Simulation summary

Q: What does PET-OMat-S (machine-learned potential) give for SrMgHfZrSb4 in P-1, #2?
A: The isotropic shear modulus μ (Hill approximation) is 21.63 GPa, the Young's modulus (Voigt–Reuss–Hill average) is 57.19 GPa, the maximum zone-centre phonon frequency ω_max of the modelled cell is 188.9 cm⁻¹, the E_mix (ref. Mg2HfZrSb4 and Sr2HfZrSb4, both P2/m) is 24.30 meV atom⁻¹, the Poisson's ratio νH in the Hill approximation is 0.322 and the isotropic aggregate VP is 3.588 km s⁻¹.

Q: What does HSE06 give for the neutral Ni vacancy (V_Ni) in TiNi4Au in F-43m, #216 (24-atom supercell, referenced to the pure elements) (remark: doubtful: it includes the strain energy of another functional's geometry)?
A: The energy of formation is 1.2 eV.

Task: estimate the LDA+SOC result for a free-standing 2D crystal of tantalum diselenide in R-3m, #166 (3-layer stack).
Answer: calculated Eg 0.0 eV
Experiment gives bulk TaSe2 (2H, P63/mmc) a band gap of 0 eV (a metal, no gap).

Q: What does LDA give for a film with its surfaces parallel to the (110) planes of PtPdCu2 (thickness: approx. 8 Å)?
A: The average DOS within approximately ±0.2 eV of the Fermi level is 1.475 states/eV per atom.

Q: What does HSE06 give for Sc3SiSe2 in C2/c, #15?
A: The calculated Eg is 0.0 eV.

Q: What does r2SCAN+rVV10 give for Cu incorporated on the Pt sublattice (Cu_Pt) (13-fold site) in Pt2PdGe in Fmmm, #69 (1 out of 16) (remark: doubtful: it includes the strain energy of another functional's geometry)?
A: The substitutional energy is 0.2 eV.

Q: What does AM05 give for neutral interstitial H (H_i) in Sc3Si5 in P31m, #157 (Sc-rich environment, 24 atoms per supercell) (remark: doubtful: it includes the strain energy of another functional's geometry)?
A: The energy of formation is 0.2 eV.

Q: What does PBEsol give for the (11-20) surface plane of MgTi2C in R-3m, #166 (6.1 Å thick layer)?
A: The vacuum work function is 3.3 eV.

Task: estimate the PBEsol result for Ti3CoZn2 in P4/mmm.
Answer: average DOS within approximately ±0.4 eV of the Fermi level 0.952 states/eV per atom

Task: estimate the DSH result for P incorporated on the O sublattice (P_O) in cubic barium zirconate (1 out of 24).
Answer: calculated energy separation between the highest filled and lowest empty states 2.187 eV, net magnetic moment of the simulation cell (spin only) 1 Bohr magnetons and largest local magnetic moment (spin contribution) 0.344 Bohr magnetons

Task: estimate the PBEsol result for the (010) surface plane of Cu2GeO3 in Cc, #9 (15.9 Å thick layer).
Answer: specific surface energy 0.6 J/m2

Q: What does MACE-MPA-0 (machine-learned potential) give for the neutral Sn self-interstitial (Sn_i) in SrMgAlSn2 in I-4m2, #119 (45-atom supercell, referenced to the pure elements)?
A: The energy of formation is 1.2 eV.

Task: estimate the r2SCAN+SOC result for La2IrRhAu in Pm, #6.
Answer: average DOS within approximately ±0.4 eV of the Fermi level 0.586 states/eV per atom

Q: What does rVV10 give for AsSCl in P3m1, #156?
A: The CBM effective mass is 0.52 m_e.

Task: estimate the optB88-vdW result for Zr2TaNbNi4Ge8 in I4mm, #107 (remark: doubtful: it includes the strain energy of another functional's geometry).
Answer: E_mix (ref. ZrNbNi2Ge4 and ZrTaNi2Ge4, both P4mm) 0.163 meV atom⁻¹

Q: What does SCAN give for Pb incorporated on the Ge sublattice (Pb_Ge) in scandium monogermanide in Pnma, #62 (25% Pb doping)?
A: The average DOS within approximately ±0.4 eV of the Fermi level is 0.505 states/eV per atom.